At the r2SCAN level, an O atom (bonded to 3 Ga; 3.71 Å from the defect) at interstitial H (charge -1; as H on metal; nearest metals In at 1.9 Å, In at 2.0 Å, Ga at 3.0 Å, Ga at 3.2 Å and In at 3.4 Å) in amorphous In-Ga-Zn oxide (In:Ga:Zn = 2:3:1) (remark: not checked against measurements; a learned potential made the glass; the structure isn't a minimum in HSE06; usually not the lowest form at this charge; without the cell's charged background, about 0.2 eV higher per unit of positive charge; with the core hole its sign may differ) shows an initial-state contribution to the O 1s binding energy shift from the average over O atoms in the defect-free film of 0.74 eV and a defect-induced initial-state shift in the O 1s binding energy of the same atom of 0.22 eV.
According to rev-vdW-DF2, Si_Ni in the outermost plane of the ferromagnetic Ni(100) surface has a height h of Si above the top atoms of the bare surface of -0.05 angstrom, an off-site displacement of Si of 0.05 angstrom, a r(Si–nearest Ni) of 2.41 angstrom, a Bader charge on Si of 0.35 e, a change in the total magnetic moment of the slab of -2.4 Bohr magnetons and a maximal displacement magnitude among host atoms of 0.07 angstrom.
At the r²SCAN with half a core hole level, an O atom (neighbours Ga at 1.80 Å (which has 4 O), Zn at 1.94 Å (4 O), Zn at 1.99 Å (5 O); 3.3 Å from the defect) at an O vacancy (charge 0; the missing O was bonded to 2 In, 1 Ga and 1 Zn; nearest metals Ga at 1.5 Å, Zn at 1.8 Å, In at 2.0 Å, In at 2.5 Å and Zn at 3.3 Å) in a-InGaZnO$_{4}$ (cooling rate 3 K/ps) (1 eV smearing, energy calibration from the experimental ZnO peak position) (remark: such values missed their lab check; a learned potential made the glass) shows an O K-edge absorption onset at a cross section of 0.25 Mb of 531.84 eV, a centroid energy of the O K-edge absorption spectrum between 528 and 548 eV of 539.02 eV, a location of the 1st of 3 maxima in the O K-edge absorption cross-section of 535.8 eV, a photon energy of O K-edge absorption peak 2 of 3 of 538.0 eV and a photon energy at the 3rd of 3 O K-edge absorption maxima of 543.5 eV.
At the HSE06 ΔSCF level, an O atom (bonded to 2 Si at 1.65 to 1.66 Å with an angle of 142°; 2.1 Å from the defect's centre; 0.1 Å into the Si0.75Ge0.25 from the Si0.75Ge0.25/SiO2 interface at the channel's upper face) at a Si dangling bond (backed by one Ge, one O and one Si) with added F (charge 0; 0.2 Å into the Si0.75Ge0.25 from the Si0.75Ge0.25/SiO2 interface at the channel's upper face) in a stack of HfO$_{2}$/SiO$_{2}$/Si$_{0.75}$Ge$_{0.25}$(001) (channel strained to Si) (remark: atoms' shifts narrowly missed their lab check; one small model of the interface; the alloy is an ordered stand-in; includes this model's interface dipole) shows an O 1s core-electron binding energy (CEBE) minus its mean inside the amorphous SiO$_{2}$ on the channel's top face without the defect of -0.84 eV.
According to DD-PBE0 on r²SCAN geometries, an added Co atom in a-ZnSnO$_{3}$ (averaged over cells with only the lowest-energy site of each counted) (remark: not checked against measurements; a learned potential made the glass; charge or spin leaves the guest in some cells; an electronic state is unsure; this method may prefer other sites) has a (3+/2+) thermodynamic transition level above the valence band edge of 1.54 eV.
At the r2SCAN level, heavily iodine-doped ZnSe (F-43m, 1.4×10²¹ dopant atoms/cm³ on 6.25% of the selenium sites) (neutral dopants arranged periodically, fixed undoped r2SCAN cell, without spin-orbit interaction) (remark: not checked against measurements) shows a VBM shift upon doping, with host-core alignment of -0.082 eV, a retained spectral weight at the valence band maximum (VBM) of 96 %, a VBM weight on I of 3.3 %, a ΔE$_{CBM}$ (doped minus undoped, host cores aligned) of -0.035 eV, an unfolded weight at the conduction band edge E$_{c}$ of 96 % and an I character of the CBM of 1.7 %.
At the r²SCAN with semicore states level, an O atom (bonded to 1 Ga and 2 Zn at 1.81 to 1.99 Å) in a-GaZnO (Ga:Zn = 1:5) (non-defective cell, melt-quench realization 6) (remark: such values missed their lab check; a learned potential made the glass) shows a C_Q(¹⁷O) of 5.27 MHz.
At the r²SCAN+rVV10 level, a bilayer of SnSSe (Se-Sn-S from the bottom) on SnSSe (S-Sn-Se from the bottom) sliding from AbC AbC to AbC BcA stacking (site letters run upward through the stack, cations lowercase and anions uppercase) (remark: not checked against measurements) shows a lattice constant (fixed at the monolayer value) of 3.736 angstrom, a lone-SnSSe-layer potential step magnitude on this lattice of 0.301 V, an interlayer binding energy for AbC AbC stacking of 16.05 meV/Å², a barrier for layer sliding away from the AbC AbC registry of 20.60 meV per unit cell, a sliding barrier per unit area out of AbC AbC stacking of 1.704 meV/Å² and an energy barrier for sliding out of AbC BcA stacking of 9.44 meV per unit cell.
At the HISS level, the point defect N$_{\mathrm{B}}$ in h-BN (total magnetization (μB): 0 for q = 0, 1 for q = -1) (remark: a lower electronic state was found; the same atoms are lower as another defect; other motions may carry the capture; one vibration describes it poorly; from an extrapolated curve; such barriers missed their lab check, and real ones can be far lower) shows a Marcus barrier for hole capture in charge state -1 of 0.77 eV.
At the r2SCAN level, N on O's site next to a vacancy of O in α-SnO [P4/nmm] (charge -1) (remark: such values missed their lab check) shows a mean initial-state O 1s binding energy shift of 2 atoms at 4.9 Å from the defect centre, relative to the pristine crystal of -0.25 eV.
According to r²SCAN on r²SCAN+rVV10 geometries, a surface O atom (bonded to 2 Al; 2.7 Å below the adsorbate-free surface's top heavy atom) beside reacted OH (turned into H2O (with H from the slab, on Al)) on amorphous Al2O3 with 7.2 OH per nm² (coverage 0.90 per nm²) (remark: one small patch, and a learned potential made the glass; the surface is metastable, as it has a lower form; other products may be lower; less sure, as electrons probably drifted into a level that the hole pulls down) has a QTAIM charge of O in the presence of the core hole, including the hole's charge of -0.89 e and a spin magnetic moment localised on the oxygen site with the core-level vacancy present of 0.06 Bohr magnetons.
At the HSE06 on r²SCAN geometries level, an In atom (bonded to 6 O; 2.77 Å from the defect) at interstitial H (charge -1; as H on metal; nearest metals Ga at 1.5 Å, In at 2.0 Å, In at 2.8 Å, Ga at 3.1 Å and In at 3.5 Å) in a-InGaO (In:Ga = 1:1) (remark: such values missed their lab check, which had only other elements; a learned potential made the glass; usually not the lowest form at this charge) shows a C_Q(¹¹⁵In) of -102 MHz.